Computed values

Q: What does PBEsol give for randomly placed Si atoms on Rh sites in RhSi in Pnma (6.0 per 100 lattice sites, or 12% of the Rh sites) (remark: a cell changed shape, which a film might not allow)?
A: The density of states at the Fermi level is 0.25 states/(eV atom).

Q: What does r2SCAN give for Mg at the Σ11 symmetric tilt grain boundary of bcc Mo with boundary plane (332) and tilt axis [11̄0] (1 solute atom per 0.93 nm²) (remark: this method missed its lab check)?
A: The E_seg,min (from a bulk Mo substitutional site, negative if bound) is -0.31 eV.

Q: What does RPBE//rev-vdW-DF2 give for the elementary step SiH₃OC(CH₃)(CHC(CH₃)(O))* → SiH₂OC(CH₃)(CHC(CH₃)(O))* + H* over the Rh(211) slab (remark: not checked against measurements; a lower, chelated state may have been missed)?
A: The surface reaction energy ΔE, each adsorbate in its own cell is -1.50 eV.

Q: What does r2SCAN+rVV10 give for the (010) surface of brookite (Pbca) TiO2 (long axis a, with water at a chemical potential of -1.0 eV from a free molecule's energy at 0 K, lowest termination found) (remark: not checked against measurements)?
A: The surface energy is 1.28 J/m² and the water coverage is 0 H2O per nm².

Q: What does rev-vdW-DF2//r2SCAN+rVV10 give for the reaction RuO4 → RuO3* + O* at a full inhibitor layer of pivalic acid (bound by tBuCOOH → C5H9O2* + ½ H2; 3.4 per nm²) on clean Cu(111) (A = 1.48 nm² per cell) (remark: not checked against measurements; from a constrained structure, not a true saddle; the inhibitors move aside, over an unknown barrier)?
A: The E_TS − E(separated reactants) is -1.46 eV, the activation energy from the adsorbed state is 0.85 eV and the transition-state destabilization by the inhibitor (positive if raised), inhibited minus uninhibited surface at their respective best sites is 0.34 eV.

Q: What does optB88-vdW//rev-vdW-DF2 give for Nb(CH₃)₃Cl₂(ads) → Nb(CH₃)₃Cl(ads) + Cl(ads) on Si-terminated NbSi₂(101̄2) (remark: this method puts whole depositions too far uphill)?
A: The surface reaction energy ΔE, each adsorbate in its own cell is -0.46 eV.

Q: What does DD-RSH-CAM give for interstitial Pd in bixbyite In2O3 in Ia-3 (remark: a lower state may be missing; less sure for a partly filled d or f shell; the host's gap may be too wide; this method missed its lab check)?
A: The transition level ε(+2/+1) measured from the VBM is 2.62 eV, the transition level ε(+2/+1) measured down from the CBM is 1.06 eV, the transition level ε(+1/0) measured from the VBM is 3.58 eV and the transition level ε(+1/0) measured down from the CBM is 0.10 eV.

Q: What does PBEsol give for a (223)-oriented TiN surface in Fm3̄m, no. 225 (unreconstructed vicinal with (111) terraces ending in N, next-to-lowest-energy edge termination in PBEsol with chemical potentials halfway between their limits, least coordinated site 3-coordinate Ti, 1.3 N missing per repeat compared with bulk and terraces) (remark: not checked against measurements)?
A: The work function is 4.87 eV.
As measured, TiN (Fm-3m) has a work function of 4.7 eV.

Q: What does HSE06 give for a Ru-for-Hf substitution in baddeleyite-type HfO₂ (charge +1, spin 3/2, about C1 symmetry, nucleus: O with 1 Ru at 1.87 Å and 2 Hf at 2.13 to 2.20 Å, 1.87 Å from the atom with the most spin)?
A: The isotropic ¹⁷O hyperfine constant A_iso is -6.06 MHz, the ¹⁷O axial hyperfine parameter b with A∥ = a + 2b is 6.77 MHz, the nuclear quadrupole coupling constant of ¹⁷O is -4.86 MHz, the EFG asymmetry (V_xx − V_yy)/V_zz is 0.21, the site spin magnetisation (Voronoi-cell integration) is 0.210 electrons and the N_s↑ − N_s↓ in the atom's PAW sphere is 0.003 electrons.

Task: estimate the RPBE on rescaled r2SCAN geometries result for an unsupported nanowire of diameter 0.85 nm with its axis along [010], made of TiSi in Pnma, no. 62 (14 atoms per unit cell, composition Ti₇Si₇, T = 300 K, transport along the wire axis) (remark: not checked against measurements).
Answer: conductance in the ballistic limit 3.55 G₀, ballistic electrical conductance divided by cross-section area 0.474 ×10¹⁵ S/m², ballistic conductance per unit area normalised by its bulk value 1.88, σ/σ_bulk in the constant relaxation time approximation with τ = τ_bulk 1.25 and majority-spin ballistic conductance fraction G_maj/(G_maj + G_min) 55 %

Task: estimate the DD-RSH-CAM result for a C-for-Sb substitution in antimonselite (Sb₂Se₃) (Wyckoff position 4c, coordinated by 5 Se at an average distance of 2.84 Å) (remark: this method missed its lab check on levels).
Answer: E_ZPL (hole capture, initial charge -1) 1.25 eV

Task: estimate the DD-RSH-CAM result for a Cr interstitial defect in B3 AlP (remark: a lower state may be missing; a further charge may be stable; this method missed its lab check).
Answer: highest stable charge state 2 e and lowest stable charge state 0.00 e